Computed values

Compound, Symmetry, Case, Method, Remark, Result
monoclinic Nb2Rh5Pt5(100) surface, C2/m, film 10.4 angstroms in thickness, PET-MAD-S 1.6 (machine-learned potential), -, surface energy 2.3 J/m2
tetragonal Hg4ZnSeTe4, I-4, "neutral Te interstitial, 30-site supercell, all Δμ = 0 relative to the elemental phases", r2SCAN, -, formation energy 1.6 eV
monoclinic Ti2Br4ICl, Pm, -, rVV10, -, shear modulus (Hill average) 8.67 GPa; Young's modulus (Hill average) 22.18 GPa; highest zone-centre vibration of the computed cell 327.6 cm⁻¹; Poisson's ratio (Hill average) 0.279
Rh3In3Ga, R-3m, -, HSE06, -, density of states within about 0.4 eV of the Fermi level 0.415 states/eV per atom
orthorhombic MgPd2As, Pnma, -, HSE06, doubtful: it includes the strain energy of another functional's geometry, formation energy -0.7 eV/atom
Ag2CuAl2, R3m, -, r2SCAN, -, lattice constant a 2.864 Å; lattice constant c 32.79 Å
AgZnPO4, I-4, "(100) surface, 7.7 Å film", HSE06, -, mean distance to the nearest neighbour 1.687 Å; distance between the film's outermost nuclei 7.151 Å; shortest distance between two atoms 1.498 Å
trigonal Sn3Ge4C(11-20) surface, P3m1, film 10.1 angstroms in thickness, PBEsol, -, surface energy 0.6 J/m2